- tetragonal Li2AgZrF8 in I-4: hybrid DFT (HSE06) theoretical min. direct gap 2.70 eV
- monoclinic Mg2AgAu2 in C2/m: DFT (r2SCAN) intensity reflection coefficient at 450 nm 63 %, intensity reflection coefficient at 550 nm 75 %, intensity reflection coefficient at 633 nm 75 %, intensity reflection coefficient at 650 nm 75 %
- tetragonal NbCo2Ir in P4/mmm: DFT (r2SCAN) net magnetization 0.41 μ_B/atom
- tetragonal SrAuAl in P4/nmm: DFT (r2SCAN) electric field gradient Vzz at Sr 1.45 ×10²¹ V/m², ηQ(Sr) 0.00, absolute value of the nuclear quadrupole coupling constant of strontium 10.7 MHz, highest zero-field quadrupole resonance frequency of the Sr nuclei 1.78 MHz, electric field gradient Vzz at Al -0.15 ×10²¹ V/m², ηQ(Al) 0.00